Computed values

At the r2SCAN+rVV10 level, Nb4Rh4Ga2BiSb (I-4) (remark: doubtful) shows a mean electron mass of 0.24 m_e.